Simulation summary

compound	symmetry	case	method	remark	result
GaPdRuZr	I-4m2	-	DFT-HSE06	doubtful: it includes the strain energy of another functional's geometry	formation energy -0.81 eV per atom
La2Rh2Au	Cmmm	neutral Au vacancy, 25-atom cell	DFT-r2SCAN	-	largest shift of a host atom 0.265 Å
Co₄NiPt	P6/mmm	-	EAM (force field)	-	shear modulus (Hill average) 61.76 GPa; Young's modulus (Hill average) 168.6 GPa; elastic constant C11 340.4 GPa; elastic constant C12 181.1 GPa; elastic constant C13 109.3 GPa; elastic constant C33 387.7 GPa
AuTi₂V	P4₂/mmc	substitutional W on the Ti site, 1 in 16	DFT-HSE06	-	density of states within about 0.4 eV of the Fermi level 0.704 states/eV per atom
Ti2TaAl3	Cmmm	-	DFT-PBEsol	-	formation energy -0.36 eV per atom
lithium hexahydridoplatinate(IV)	Fm-3m	substitutional In on the Pt site, 1 in 8	DFT-HSE06	-	calculated widest gap near the Fermi level 1.436 eV; calculated gap between filled and empty levels 0.000 eV; net spin moment of the cell 1 μB; largest spin moment on one atom 0.074 μB
Au₁₄GeMn	Amm2	neutral Mn self-interstitial, 32-atom cell, from the pure elements	DFT-HSE06	doubtful: it includes the strain energy of another functional's geometry	formation energy 1.07 eV
MgCu2SiSe4	I-42m	(100) surface, 8.5 Å film	PET-OMat-S (machine-learned potential)	doubtful: the cells may differ in a second way, such as a distortion that only some of them made, so their differences needn't come from the stated change	surface energy 0.70 J/m²
Cd₂SeTe	P3m1	substitutional Bi on the Cd site (next to 1 Se and 3 Te), 1 in 16	MACE-MPA-0+D3(BJ) (machine-learned potential)	-	substitution energy 1.52 eV
Au₂Mg₃Y₂	Cmmm	-	HISS+SOC	-	calculated band gap 0.00 eV
MnPt₉Zr₂	P4/mmm	neutral N interstitial defect, 24-atom cell	DFT-HSE06	doubtful: the result may have an error that comes from the set-up or the analysis	largest spin moment on one atom 3.997 μB
AuIn₅La	P4/mmm	neutral antisite In on the La sublattice, 28-atom cell, from the pure elements	DFT-HSE06	doubtful: it includes the strain energy of another functional's geometry	formation energy 2.77 eV
Hf₄InN₂Zn	P-6m2	neutral N vacancy, 32-atom cell	DFT (LDA)	-	density of states within about 0.4 eV of the Fermi level 0.453 states/eV per atom
Ga₈Se₅Te₃	Cm	two-dimensional structure, 1 layer	r2SCAN+D3(BJ)	doubtful	ionization energy 5.78 eV
Sr3Ti2O6	I4/mmm	N substituting for O (next to 1 Ti), 16.7% N	DFT-r2SCAN	-	density of states within about 0.4 eV of the Fermi level 0.269 states/eV per atom
Pd₄VW	P4/mmm	(110) facet, 7.7 Å film	N12	-	work function 4.30 eV
CrMo₂N₄V	P-6m2	(11-20) facet, 6.9 Å film	DFT-r2SCAN	-	work function 4.12 eV
V₂W	Fd-3m	substitutional Cr on the vanadium site, 1 in 16	DFT-HSE06	-	substitution energy 1.31 eV
C₂HfN₂Ti₃	Pmmm	substitutional O on the N site (next to 2 Hf and 4 Ti), 12.5% O	vdW-DF-cx	-	density of states within about 0.4 eV of the Fermi level 0.285 states/eV per atom
Fr₂I₅Tl₃	C2/m	neutral Tl vacancy (6-fold site), 30-atom cell, from the pure elements	DFT-HSE06	doubtful: it includes the strain energy of another functional's geometry	formation energy 2.33 eV
CmCl3	P63/m	(0001) surface, 8.2 Å film	DFT-r2SCAN	-	ionization energy 7.28 eV
AgBiYb	P6₃mc	(10-10) facet, 8.3 Å film	MACE-MPA-0 (machine-learned potential)	-	surface energy 0.77 J/m²
CuMg₃PtY₃Zn	P3	neutral antisite Pt on the Mg sublattice, 27-atom cell	WC	-	density of states within about 0.4 eV of the Fermi level 0.760 states/eV per atom
Hf₈Si	I4/mmm	substitutional Ti on the Hf site (next to 10 Hf and 2 Si), 1 in 24	DFT-PBEsol	-	substitution energy 0.04 eV